Computed values

1. SiC (silicon carbide) (space group F-43m), F substituting for C at the Si core of a 90° Shockley partial, Burgers vector 1/6⟨112⟩, line along ⟨110⟩, glide plane (111), core structure: glide set, with the double-period reconstruction, one defect per 12.3 Å of line: r²SCAN (remark: this method missed its lab check in Si; an electronic state is unsure) binding energy to the dislocation (positive = attractive) at a Fermi level 0.52 eV above the VBM 1.76 eV, binding energy to the dislocation (positive = attractive) at a Fermi level 1.72 eV above the VBM 2.33 eV
2. GaP (gallium phosphide) (space group F-43m), S substituting for P at the Ga core of a 30° Shockley partial, Burgers vector 1/6⟨112⟩, line along ⟨110⟩, glide plane (111), core structure: glide set, with its core atoms paired along the line, one defect per 15.4 Å of line: r²SCAN (remark: this method missed its lab check in Si; includes the potential of a charged line, which depends on the cell) defect–dislocation binding energy for q = +1, positive for attraction 0.41 eV
3. GaAs (gallium arsenide) (space group F-43m), substitutional As on the Ga site at the As core of the full 60° dislocation, Burgers vector 1/2⟨110⟩, line along ⟨110⟩, glide plane (111), core structure: glide set, with a 5/7 ring and a single period, one defect per 16.0 Å of line: r²SCAN (remark: this method missed its lab check in Si) segregation energy from the bulk (charge state +1) to the dislocation core (charge state 0), Fermi level at mid-gap, sign chosen so that positive means attraction 0.90 eV, defect–dislocation binding energy for q = +2, positive for attraction 0.90 eV, defect–dislocation binding energy for q = +1, positive for attraction 0.74 eV, defect–dislocation binding energy for q = 0, positive for attraction 1.03 eV
4. BN (boron nitride) (space group F-43m), interstitial H at the full screw dislocation core, Burgers vector 1/2⟨110⟩, line along ⟨110⟩, lowest-energy core found, one defect per 10.2 Å of dislocation line: r²SCAN (remark: this method missed its lab check in Si) defect–dislocation binding energy for q = +1, positive for attraction 2.88 eV, defect–dislocation binding energy for q = 0, positive for attraction 3.78 eV, defect–dislocation binding energy for q = -1, positive for attraction 4.39 eV